With a photovoltaic cell's simulation (drift-diffusion, with HSE06's gap and AMSET on r2SCAN's bands), we obtain for InGaN2 (space group Pna21) (light: sun, lifetime: 1, gap: HSE06, bands: semilocal) a cell efficiency in sunlight of 18.3 %, an open-circuit voltage in sunlight of 1.07 V, a short-circuit current per watt in sunlight of 206 mA/W and a fill factor in sunlight of 83 %.
With a photovoltaic cell's simulation (drift-diffusion, with HSE06's gap and carriers and r2SCAN+rVV10's spectrum), we obtain for AgZn2InSe4 (space group I-42m, no. 121) (light: sun, lifetime: 1, gap: HSE06, bands: hse06) a cell efficiency in sunlight of 19.0 %, an open-circuit voltage in sunlight of 0.81 V, a short-circuit current per watt in sunlight of 298 mA/W and a fill factor in sunlight of 78 %.
With a photovoltaic cell's simulation (drift-diffusion, with HSE06's gap and AMSET on r2SCAN's bands), we obtain for In3Te4I (space group C2, no. 5) (light: sun, lifetime: 1, gap: HSE06, bands: semilocal) a cell efficiency in sunlight of 18.0 %, an open-circuit voltage in sunlight of 0.80 V, a short-circuit current per watt in sunlight of 286 mA/W and a fill factor in sunlight of 78 %.
With a photovoltaic cell's simulation (drift-diffusion, with HSE06's gap and AMSET on r2SCAN's bands), we obtain for silicon monotelluride (SiTe) (space group Cmc21, no. 36) a cell efficiency in sunlight of 5.5 %, a fill factor in sunlight of 60 %, a short-circuit current per watt in sunlight of 317 mA/W and an open-circuit voltage in sunlight of 0.29 V.